Calculations on In$_4$NAs$_3$ (space group R3m) (-2.4% biaxial strain in the (0001) plane) with optB88-vdW yield a density of states within about 0.2 eV of the Fermi energy of 0.124 states/eV per atom, a strain-induced change in total energy of 10.34 meV atom⁻¹ and a mean in-plane stress (negative in compression) of -2.696 GPa.
Calculations on Cr$_2$Mn$_3$Al (space group P4/mmm) (at 5 GPa) with PBEsol yield a softest optical mode frequency at q = 0 (negative if unstable) of 113.0 cm⁻¹.
With PBEsol, we obtain for LiAgAsCl$_6$ (space group C2) a Voigt–Reuss–Hill shear modulus of 6.80 GPa, a VRH-averaged elastic modulus E of 17.01 GPa, an isotropic Poisson ratio (VRH) of 0.251, a longitudinal wave velocity of the polycrystalline aggregate of 2.619 km s⁻¹, a transverse sound velocity v$_t$ of the polycrystalline aggregate of 1.510 km s⁻¹ and a Debye temperature Θ$_D$ from the average sound velocity of 170.9 K.
With SevenNet-l3i5 (machine-learned potential), we obtain for Si$_4$GeSn$_3$ (space group Cm) (-3% uniaxial strain along [100]) a volume per atom of 25.6 Å3/atom.
With vdW-DF-cx, we obtain for Mo$_4$GeC$_2$Sb (space group P$\bar{6}$m2) a density of states within about 0.2 eV of the Fermi energy of 0.571 states/eV per atom.
Calculations on Ti$_4$RuCu (space group P4/mmm) with r2SCAN+SOC yield a density of states within about 0.2 eV of the Fermi energy of 0.726 states/eV per atom.
Calculations on MgCd2Se2Te (space group Cmc21) (on the lattice of MgZn2Se2Te) with r2SCAN (remark: doubtful: two programs disagree under PBEsol) yield an average nearest-neighbor distance ⟨d$_{NN}$⟩ of 2.524 angstrom and a mean Cd-site bond distance (CN = 4) of 2.622 angstrom.
Calculations on ScGe (space group Cmcm) (+0.8% biaxial strain in the (001) plane) with HSE06 (remark: without LO-TO splitting) yield a highest optical phonon frequency at Γ of 268 cm⁻¹.
With PBEsol, we obtain for Ca$_3$SiO (space group Imma) a bulk elastic modulus of 64 GPa.
Calculations on ThOHF (space group R$\bar{3}$m) with rVV10 yield a hole eff. mass (directional harmonic avg.) of 1.315 m_0, a Voigt–Reuss–Hill shear modulus of 21.53 GPa, a VRH-averaged elastic modulus E of 58.21 GPa, an elastic stiffness c11 of 211.7 GPa and an elastic stiffness c12 of 106.7 GPa.
With PBEsol, we obtain for TiCu$_3$Al$_4$ (space group P4/mmm) a volume per atom of 13.7 Å3/atom.
With PET-MAD-S 1.6 (machine-learned potential), we obtain for Cd$_2$OSe (space group P3m1) (at 1 GPa) (remark: without LO-TO splitting) a highest optical phonon frequency at Γ of 425 cm⁻¹.
Calculations on YTeF (space group P4/nmm) with HSE06 yield a theoretical min. direct gap of 1.184 eV.
With HISS, we obtain for Ag3TeO4F (space group P-43m) (remark: without LO-TO splitting) a highest optical phonon frequency at Γ of 839 cm⁻¹.
Calculations on SrTiPd$_2$Al (space group I$\bar{4}$m2) (on the lattice of SrScPd2Al) with r2SCAN yield a density of states within about 0.2 eV of the Fermi energy of 1.170 states/eV per atom, a ħω_p (directional average) of 2.847 eV, a Drude plasma frequency for light polarized in the basal plane of 3.260 eV, a c-axis unscreened plasma energy of 1.747 eV, a ρ × λ (directional average) of 16.05 10⁻¹⁶ Ω m² and a basal-plane ρλ of 12.63 10⁻¹⁶ Ω m².
With PBEsol, we obtain for Ga$_2$NP (space group P3m1) (-1.2% biaxial strain in the (10-10) plane) a ħω_p (directional average) of 1.705 eV, a ρ × λ (directional average) of 81.72 10⁻¹⁶ Ω m², a strain-induced change in total energy of 3.002 meV atom⁻¹ and a mean in-plane stress (negative in compression) of -2.671 GPa.
With r2SCAN, we obtain for ScGaAl$_2$N$_4$ (space group Pmm2) an E$_f$ of -1.37 eV/atom.
Calculations on NbV$_3$C$_4$ (space group Pmm2) with HSE06 yield an E$_f$ of 0.00 eV/atom.
Calculations on NaAlAsH (space group P6$_3$mc) (+2% uniaxial strain along [11-20]) with r2SCAN yield a volume per atom of 18.8 Å3/atom.
Calculations on NaAgLiRhH6 (space group P3m1) with PET-OMat-S (machine-learned potential) (remark: doubtful: the cell and its end members may not have kept one structure) yield a mixing energy relative to Na$_2$LiRhH$_6$ and Ag$_2$LiRhH$_6$ in the P$\bar{3}$m1 structure of 7.709 meV atom⁻¹.
With r2SCAN, we obtain for TiGeO$_4$ (space group I4$_1$/a) a static relative permittivity of 27.2.
Calculations on stannite Cu2ZnSiTe4 (space group I-42m) (-1.5% uniaxial strain along [110]) with PET-OMAD-S (machine-learned potential) yield a volume per atom of 26.0 Å3/atom.
With HSE06, we obtain for Ga$_5$As$_4$Sb (space group I$\bar{4}$m2) a volume per atom of 24.1 Å3/atom.
With r2SCAN+D3(BJ)-ATM, we obtain for antifluorite lithia (+0.8% biaxial strain in the (110) plane) a static relative permittivity of 6.9. Experiment gives unstrained Li2O (Fm-3m) a static permittivity of 6 (at 7-15 GHz, before irradiation, microwave cavity perturbation).